Simulation summary

| Crystal | Method | Smallest cross-interface atomic separation [Å] | Interfacial dipole [eV] |
|---|---|---|---|
| Ti3AlC2(0001)/Y2MoO6(010) stack | r2SCAN+rVV10 | 2.00 | -0.0229 |
| Cu(100)/tetragonal PbTiO3(100) stack | r2SCAN+rVV10 | 2.04 | 0.920 |
| Fe(110)/MgB7(010) stack | r2SCAN+rVV10 | 2.28 | 1.31 |
| HfB2(10-11)/CaO(100) stack | r2SCAN+rVV10 | 2.12 | 2.54 |